First-principles data

K2Hg2Cd4Te7 (potassium mercury cadmium telluride) [P4_2nm] / HSE06 / formation energy per atom -0.6 eV/atom
AISe [Pmc2_1] / r2SCAN+rVV10 / theoretical density 5.74 g/cm³ / signed distance to the hull of all other phases (positive above) 7 meV/atom / cohesive energy Ec 3.30 eV/atom; vs experiment: AgInSe2 (I-42d): cohesive energy 3.122 eV per atom (mass spectrometry); AgInSe2 (chalcopyrite, I-42d): density 5.81 g/cm³ (X-ray)